Computed values

distorted cubic TaN(100) without adsorbates, surface Ta atom (bonded to H and 5 N; 0.5 Å below the adsorbate-free surface's top heavy atom) beside reacted SiHMe3 (split into C3H9Si (on N) and H (on Ta)), adsorbate coverage of 0.65 per nm² / r²SCAN ΔSCF on r²SCAN+rVV10 geometries (remark: its lab check passed, but had no case like this; the thin slab distorts; the surface is metastable, as it has a lower form; the slab is probably too thin, so it may be 0.4 eV off; its calibration, in a metal, may not carry over; other products may be lower) / core-level Ta 4f7/2 binding energy (from the Fermi level, calibrated to one measured line) 23.63 eV